Calculated properties

Formula & Case & Functional & Maximum N–Ti–O valence angle [degrees] \\
\hline
gaseous Ti(NMe2)3(OSiH3)⁺ & doublet, cation of: tris(dimethylamido)(siloxo)titanium & ωB97X-D3(BJ) & 116 \\